Mo(110) on B-ended MgB2(0001) (aluminium diboride structure) by r2SCAN+rVV10 -> separation between the metal and substrate slabs 1.75 Å
YF3(010)–Cu(001) interface by r2SCAN+rVV10 -> separation between the metal and substrate slabs 2.33 Å
ZrSi(210)–Au(111) interface by r2SCAN+rVV10 -> separation between the metal and substrate slabs 1.89 Å
Mo(110) on ZrSiO4(100) (zircon structure) by r2SCAN+rVV10 -> separation between the metal and substrate slabs 1.95 Å
Li2SiO3(100)–Au(001) interface by r2SCAN+rVV10 -> separation between the metal and substrate slabs 2.56 Å
Ca-terminated CaZrO3(010)–In(101) interface by r2SCAN+rVV10 -> separation between the metal and substrate slabs 2.64 Å
In(101) on La-ended La2SiO5(010) (X1 oxyorthosilicate structure) by r2SCAN+rVV10 -> separation between the metal and substrate slabs 2.47 Å
Mo(110) on SiO2(100) (rutile structure) by r2SCAN+rVV10 -> separation between the metal and substrate slabs 1.88 Å
rock salt-structured TaN(110)–CuZn(110) interface by r2SCAN+rVV10 -> separation between the metal and substrate slabs 2.01 Å
Sr-terminated SrHfO3(101)–Mg(0001) interface by r2SCAN+rVV10 -> separation between the metal and substrate slabs 2.67 Å
Cu(001) on Sn-ended CaSnO3(010) (orthorhombic perovskite structure) by r2SCAN+rVV10 -> separation between the metal and substrate slabs 1.68 Å
CaZrO3(001)–Ir(111) interface by r2SCAN+rVV10 -> separation between the metal and substrate slabs 2.00 Å